First-principles data

HISS gives the oxygen vacancy near the interface between amorphous Al2O3 and ZnO(11-20) (1.7 Å into the amorphous Al2O3 from interface 1, at a site bonded to 3 Al) (remark: one site in one model; one charge is only metastable; the same calculation in HSE06 missed its lab check) a transition level above valence band of ZnO (+1/0) of 3.59 eV.